{"compound": "BaBeO2", "space_group": "R-3c", "method": "r2SCAN", "heat of formation [eV atom⁻¹]": -2.91}
{"compound": "Sr4TiO6", "space_group": "R-3c", "method": "r2SCAN", "shear modulus [GPa]": 59, "E [GPa]": 150}
{"compound": "DyMgCu4", "space_group": "F-43m, cubic", "method": "r2SCAN", "cell volume per atom [Å3/atom]": 15.2}
{"compound": "RbLa4InTe4", "space_group": "C2/m", "method": "r2SCAN+rVV10", "ρ [g/cm^3]": 5.72, "ΔE vs. competing phases [meV atom⁻¹]": 34, "cohesive energy [eV atom⁻¹]": 4.58, "DOS(E_F) [per eV per atom]": 0.32}
{"compound": "CsSbSe3", "space_group": "Immm, orthorhombic", "method": "r2SCAN+rVV10", "magnetic moment [μB/atom]": 0.00}
{"compound": "TaBe (001)", "space_group": "Cmcm, orthorhombic", "method": "r2SCAN", "surface energy [J/m²]": 3.06}
{"compound": "Sr2Ag2SeSF2", "space_group": "P4/nmm, tetragonal", "method": "DD-RSH-CAM with spin-orbit coupling", "calculated E_g^dir − E_g (DD-RSH-CAM) [eV]": 0.00}
{"compound": "uranyl sulphate (UO2(SO4))", "space_group": "C2/m, monoclinic", "method": "r2SCAN+rVV10", "ρ [g/cm^3]": 5.18, "cohesive energy [eV atom⁻¹]": 5.61, "experiment": "UO2(SO4) (phase not stated): density 5.24 g/cm³"}